Zn2GeSiP4 [#82]
functional: DFT-r2SCAN
Fröhlich coupling constant α_h: 0.17
Fröhlich coupling constant α_e: 0.19

monoclinic Ga2S3 [#9]
functional: DFT-r2SCAN
Fröhlich coupling constant α_h: 2.0
Fröhlich coupling constant α_e: 0.83

AgAlSi3O8 [#2]
functional: DFT-r2SCAN
Fröhlich coupling constant α_h: 17
Fröhlich coupling constant α_e: 3.0

HfZr3O8 [P-1]
functional: DFT-r2SCAN
Fröhlich coupling constant α_h: 3.4
Fröhlich coupling constant α_e: 2.9

ordered In0.75Al0.25N [#8]
functional: DFT-r2SCAN
Fröhlich coupling constant α_h: 0.87
Fröhlich coupling constant α_e: 0.28

B-Nb2O5
functional: DFT-r2SCAN
Fröhlich coupling constant α_h: 3.7
Fröhlich coupling constant α_e: 2.3

ordered Sc0.125Ga0.875N [#8]
functional: DFT-r2SCAN
Fröhlich coupling constant α_h: 1.3
Fröhlich coupling constant α_e: 0.46

Ho(OH)2Cl [P21/m]
functional: DFT-r2SCAN
Fröhlich coupling constant α_h: 4.6
Fröhlich coupling constant α_e: 3.5